Calculated properties

r²SCAN gives Nb2Ru2Ir (P4/m, no. 83) a cell volume per atom of 15.4 Å³/atom.

r²SCAN predicts that amorphous SiO2/HfO2 with an oxide layer of 75% Ba and 25% Ta (remark: a learned potential made the glass) has a change in threshold voltage of -1.09 V, an increase in stack thickness of 3.19 Å and a per-cation energy referenced to the corresponding crystalline oxide of -1.32 eV.

r²SCAN predicts that Os on BeTe(110) has an energy per unit interface area of 2.33 J/m2.

r²SCAN+rVV10 predicts that titanium(0001) [P63/mmc]/NaMgAs(001) [P4/nmm] (remark: this method failed a lab check: work of separation) has a work of separation W_sep of 0.749 J/m2.

r²SCAN+rVV10 with HSE06 band edges predicts that an iron(110)/niobium pentoxide (100) stack has an n-type barrier height of 0.694 eV.

GGA-PBEsol gives Cd2In3Sn3O12 (R3, no. 146) a shear modulus G of 53 GPa and a Young's modulus of elasticity of 142 GPa.

r²SCAN+rVV10 predicts that monolayer phosphorene on MoSi2(110) has an energy per unit area to separate the interface into unrelaxed slabs of 1.67 J/m2, a vertical separation dz at the interface of 2.48 Å, a contact work function of 4.09 eV and a vacuum level (VL) shift due to the added sheet of 0.476 eV.

r²SCAN with HSE06 band edges predicts that calcium/CdZnTe2(001) (remark: this method failed a lab check: a barrier's change between two contacts on one III–V crystal; this method failed a lab check: a barrier's change between two nitrides or other such compounds on Si or Ge) has an n-type barrier height of -0.0908 eV and a p-type barrier height of 1.57 eV.

r²SCAN+rVV10 gives tungsten disilicide (101) [I4/mmm]/chromium nitride (100) [Fm-3m] a shortest interatomic distance across the interface of 1.81 Å and an interfacial dipole energy of 1.16 eV.

r²SCAN+rVV10 with HSE06 band edges predicts that neodymium oxide (0001) [P-3m1] on CaMg2As2(0001) [P-3m1] (remark: 4f levels left out) has a VBM of Nd2O3 relative to CaMg2As2 of -2.84 eV and a CBM of Nd2O3 relative to CaMg2As2 of 0.593 eV.

r²SCAN predicts that the (11-24) surface of ZrTaB4 (P6/mmm) has a specific surface energy of 2.41 J/m2.

HSE06+SOC gives GaAs/AlP on GaAs0.0625P0.9375(110) a CBM of AlP relative to GaAs of -0.334 eV, a VBM of GaAs relative to AlP of 1.39 eV, a calculated band gap of GaAs of 1.17 eV and a calculated band gap of AlP of 2.22 eV.

r²SCAN+rVV10 predicts that zinc chloride (110) [Pna21]/Cu2CdSiS4(110) [Pmn21], lattice match 2 has a work of separation W_sep of 0.470 J/m2, a shortest interatomic distance across the interface of 2.29 Å and an interfacial dipole energy of 0.838 eV.

HSE06+SOC gives Ge/In0.125Al0.25Ga0.625As on GaAs(110) a VBM of Ge relative to In0.125Al0.25Ga0.625As of 0.654 eV, a calculated band gap of Ge of 0.711 eV and a calculated band gap of In0.125Al0.25Ga0.625As of 1.50 eV.

r²SCAN predicts that Ca2Sm2MgMn4As4O4 (I4/mmm) (remark: 4f moments left out) has a maximum local moment m_max of 3.83 μB, a Js of 0.00 T and a min(E_non-FM) − EFM of -511 meV per magnetic atom.

r²SCAN gives CsBaZn[B(OH)4]F4 (I-4, no. 82) a total magnetic moment per atom of 0.00 μ_B/atom.